[r²SCAN] Cu in #225, (111) cleavage through a layer of substitutional Ir on Cu sites, Ir areal density 4.52 nm⁻², i.e. 1 per 4 in-plane primitive cells, uncharged cell, interlayer spacing 2.06 Å at the cut (remark: this method missed its lab check): E_seg per Ir atom (bulk → relaxed cleavage surface, negative values weaken cohesion) = 0.28 eV, relative change in relaxed cleavage energy compared with the pristine crystal = 6.4 %